Calculated properties

At the r2SCAN on HSE06 geometries level, $\mathrm{Sc_{Zr}}$-$\mathrm{N_{O}}$ in monoclinic zirconia (space group P2$_1$/c) (charge -1, spin 1/2, on the O site with 4 Zr at a mean 2.21 Å, about C1 symmetry, nucleus: Sc with 6 O at 2.03 to 2.26 Å and 1 N at 2.56 Å, part of the defect, 2.56 Å from the atom with the most spin) (remark: transition-metal guests' couplings missed their lab check; this charge is never the stable one) shows an a$_{iso}$(⁴⁵Sc) of -1.42 MHz and an axial anisotropic part b of the scandium-45 hyperfine tensor (A∥ = a + 2b) of 5.61 MHz. At the PBEsol on HSE06 geometries level, $\mathrm{Sc_{Al}}$-$\mathrm{Li_{Al}}$ in wurtzite aluminum nitride (space group P6$_3$mc) (charge -1, spin 1/2, about Cs symmetry, nucleus: Sc with 5 N at 2.03 to 2.78 Å, part of the defect, 2.05 Å from the atom with the most spin) (remark: transition-metal guests' couplings missed their lab check) shows an a$_{iso}$(⁴⁵Sc) of -14.6 MHz and an axial anisotropic part b of the scandium-45 hyperfine tensor (A∥ = a + 2b) of 3.86 MHz. According to PBEsol on HSE06 geometries, $\mathrm{Sr_{Hf}}$-$\mathrm{Sc_{Hf}}$ in HZO (space group Pc) (polar orthorhombic phase, Hf and Zr in alternate (001) planes, charge 0, spin 1/2, about C1 symmetry, nucleus: Sc with 7 O at 2.02 to 2.27 Å, part of the defect, 3.75 Å from the atom with the most spin) (remark: transition-metal guests' couplings missed their lab check; a lower, rearranged state exists) has an a$_{iso}$(⁴⁵Sc) of -0.19 MHz and an axial anisotropic part b of the scandium-45 hyperfine tensor (A∥ = a + 2b) of 0.22 MHz. At the DFT-HSE06 level, a vanadium substitutional on Si next to a Sc substitutional on Si in 4H-silicon carbide (4H polytype, charge -1, spin 1/2, on the quasi-cubic site of Si and the quasi-cubic site of Si, about C1 symmetry, nucleus: Sc with 4 C at 2.10 to 2.14 Å, part of the defect, 3.09 Å from the atom with the most spin) (remark: transition-metal guests' couplings missed their lab check) shows an a$_{iso}$(⁴⁵Sc) of -13.6 MHz and an axial anisotropic part b of the scandium-45 hyperfine tensor (A∥ = a + 2b) of -1.84 MHz. According to r2SCAN on HSE06 geometries, $\mathrm{Zr_{Hf}}$-$\mathrm{Sc_{Hf}}$ in monoclinic hafnium oxide (charge +1, spin 1, about C1 symmetry, nucleus: Sc with 7 O at 2.11 to 2.21 Å, part of the defect, 2.16 Å from the atom with the most spin) (remark: transition-metal guests' couplings missed their lab check) has an a$_{iso}$(⁴⁵Sc) of -13.6 MHz and an axial anisotropic part b of the scandium-45 hyperfine tensor (A∥ = a + 2b) of 0.42 MHz. At the DD-PBE0 on HSE06 geometries level, $\mathrm{Sc_{Ga}}$-$\mathrm{Mn_{Ga}}$ in wurtzite gallium nitride (space group P6$_3$mc) (charge -1, spin 5/2, about Cs symmetry, nucleus: Sc with 4 N at 2.02 to 2.07 Å, part of the defect, 3.2 Å from the atom with the most spin) (remark: transition-metal guests' couplings missed their lab check) shows an a$_{iso}$(⁴⁵Sc) of 0.21 MHz and an axial anisotropic part b of the scandium-45 hyperfine tensor (A∥ = a + 2b) of 0.47 MHz.